Simulation summary

Ca5Al2Bi6 (Pbam), (100) surface
functional: r2SCAN+rVV10
vacuum work function: 3.6 eV

YBiTe (P4/nmm), (110) surface
functional: r2SCAN+rVV10
vacuum work function: 4.0 eV

PrIrIn2 (Cmcm), (170) surface
functional: DFT (r2SCAN)
vacuum work function: 3.4 eV

Au2Al3 (P-3m1), (01-11) surface
functional: DFT (r2SCAN)
vacuum work function: 4.4 eV

Zr2Ni3P3 (Pnma), (001) surface, non-spin-polarized
functional: DFT (r2SCAN)
vacuum work function: 4.4 eV

Mo3B (Cmcm), (011) surface
functional: DFT (r2SCAN)
vacuum work function: 4.6 eV

Y3AuO (Cmcm), (001) surface
functional: r2SCAN+rVV10
vacuum work function: 2.9 eV

Au3InBi2 (Cmcm), (010) surface
functional: r2SCAN+rVV10
vacuum work function: 4.2 eV